r²SCAN+rVV10 gives initially bare W(110), after adsorbing 1.2 O per nm² (0.85 nm² cell) (remark: from a provisional projection) a mean O-W ICOHP for added O bonded to 3 W of -4.21 eV and a mean ICOBI per O–W bond, added O with 3 W neighbors of 0.52.